First-principles data

trigonal HfZrTiN3 in P3m1, no. 156
functional: RPBE
remark: doubtful: it includes the strain energy of another functional's geometry
E_form: -1.51 eV per atom

tetragonal C3Si in P-4m2, no. 115
functional: GGA-PBEsol
E_form: 0.41 eV per atom